{"formula": "Cl-decorated V_O near the interface between the (100) face of orthorhombic HfO2 and amorphous SiO2", "case": "within orthorhombic-phase HfO2 at a distance of 0.7 Å from interface 1", "xc": "HSE", "remark": "one site in one model; this method missed its lab check", "trap energy above the o-HfO2 valence band maximum, +1/-1 transition [eV]": 5.51}